Simulation summary

BaSrNi2O6 (Fm-3m)
functional: DFT (PBEsol)
remark: doubtful
net magnetic moment: 0.2 μB/atom

WVCN (P3m1, trigonal), -0.8% uniaxial strain parallel to [11-20]
functional: DFT (PBEsol)
remark: doubtful: the differences between the cells may be largely numerical noise or rounding
Drude plasma energy (mean over directions): 2.132 eV
resistivity times mean free path, ρλ (mean over directions): 33.14 10⁻¹⁶ Ω m²

HfSe<sub>3</sub> (P2<sub>1</sub>/m, monoclinic), -1.5% uniaxial strain parallel to [010]
functional: r²SCAN+D3(BJ)
remark: without LO-TO splitting
highest zone-center phonon frequency: 294 cm-1
measured: unstrained HfSe3 (type B, P21/m): highest zone-centre phonon 296 cm⁻¹ (Ag diatomic stretching mode, Raman scattering)

Sn<sub>2</sub>CuAu<sub>2</sub>Ni (Immm, orthorhombic)
functional: r2SCAN meta-GGA
volume: 18 Å³/atom

ordered Sr<sub>2</sub>Zn<sub>0.5</sub>Mg<sub>0.5</sub> (P4/mmm, tetragonal)
functional: MACE-MPA-0 (machine-learned potential)
volume: 40 Å³/atom

Ga<sub>2</sub>AgMo (P4/mmm, tetragonal)
functional: DFT (PBEsol)
formation energy: 0.0 eV/atom

Sr4ZnAu (P4/mmm)
functional: DFT (PBEsol)
remark: doubtful
resistivity times mean free path, ρλ (along c): 14.62 10⁻¹⁶ Ω m²

VAlCs<sub>2</sub>Te<sub>4</sub> (C2, monoclinic)
functional: DFT (PBEsol)
shear modulus (Hill average): 5.54 GPa
Young's modulus (Hill average): 14.34 GPa
highest zone-centre vibration of the computed cell: 317.6 cm⁻¹
largest spin moment on one atom: 1.913 μB
energy of mixing from CsVTe2 and CsAlTe2 in the C2/c structure: 40.06 meV/atom
Poisson's ratio (Hill average): 0.294

Ir<sub>3</sub>Rb<sub>2</sub>CsS<sub>6</sub> (Cm, monoclinic), -1% (001) biaxial strain
functional: HSE06 hybrid DFT
longest distance from Ir to its first shell of neighbours: 2.411 Å
strain normal to the (001) plane: 0.726 %

RhMn<sub>2</sub>Ge (P4/mmm, tetragonal)
functional: DFT (PBEsol)
elastic constant C12: 187.7 GPa
elastic constant C13: 148.2 GPa
elastic constant C33: 305.1 GPa
elastic constant C44: 115.6 GPa
largest spin moment on one atom: 2.509 μB
Poisson's ratio (Hill average): 0.311

PtCuRh<sub>4</sub>Sc<sub>2</sub>B<sub>2</sub> (I4/mmm, tetragonal)
functional: r2SCAN meta-GGA
density: 9.455 g/cm³
mean distance to the nearest neighbour: 2.198 Å
lattice constant a: 5.818 Å
lattice constant c: 8.113 Å
mean distance from Pt to its 2 nearest neighbours: 2.099 Å
mean distance from Cu to its 2 nearest neighbours: 1.958 Å

SO<sub>3</sub> (P2<sub>1</sub>/c, monoclinic), +3% (010) biaxial strain
functional: HSE06+D3(BJ)
lowest optical phonon at the zone centre (negative if imaginary): 33.63 cm⁻¹